Simulation summary

We ran GGA-PBEsol on a neutral S vacancy (site 1 of 2) in La4PtSeS2 in P2/m (32-atom cell) and found that its N(E) within ~0.4 eV of E_F is 0.716 states/eV per atom. We ran HISS on Sr2ZnGa2 in C2/m, no. 12 and found that its N(E) within ~0.4 eV of E_F is 0.479 states/eV per atom. When PdPt2Ni5 in Cmmm, no. 65 is calculated with r²SCAN, the N(E) within ~0.4 eV of E_F is 1.137 states/eV per atom, the degree of spin polarisation around E_F is -68.12 % and the largest atomic spin magnetic moment is 0.890 Bohr magnetons. We ran HSE on cadmium at the aluminum position (Cd_Al) in AuAl in Cmcm, no. 63 (site fraction 1/12) and found that its N(E) within ~0.4 eV of E_F is 0.228 states/eV per atom. When MgZn2-type YbOs2 is calculated with rMS-RPBEl, the N(E) within ~0.4 eV of E_F is 0.958 states/eV per atom. We ran r²SCAN on Ga substituting for Zn in BaLaAu2Zn2 in P-3m1 (25% Ga) and found that its N(E) within ~0.4 eV of E_F is 0.700 states/eV per atom. We ran r²SCAN on mercury at the zinc position (Hg_Zn) (next to 1 Pd and 9 Zn) in LaPdZn11 in P-1, no. 2 (site fraction 1/22) and found that its N(E) within ~0.4 eV of E_F is 0.318 states/eV per atom. We ran LDA on TaWS2Te2 in P3m1, no. 156 (remark: doubtful: the average over energy may be far from the value at the Fermi level itself, and can even change the other way) and found that its N(E) within ~0.4 eV of E_F is 0.499 states/eV per atom. When arsenic at the germanium position (As_Ge) in Pd6Cu2Ge in C2/m, no. 12 (site fraction 1/4) is calculated with HSE, the N(E) within ~0.4 eV of E_F is 0.330 states/eV per atom. We ran GGA-PBEsol on Y4GeSnSe2 in I-4m2, no. 119 and found that its N(E) within ~0.4 eV of E_F is 0.247 states/eV per atom. When Y2RhGa6 in P-3, no. 147 is calculated with HSE, the N(E) within ~0.4 eV of E_F is 0.449 states/eV per atom. We ran HSE on cadmium at the tin position (Cd_Sn) (site 1 of 3) in Ba2Pt3AgSn4 in P-4m2, no. 115 (site fraction 1/16) and found that its N(E) within ~0.4 eV of E_F is 0.426 states/eV per atom.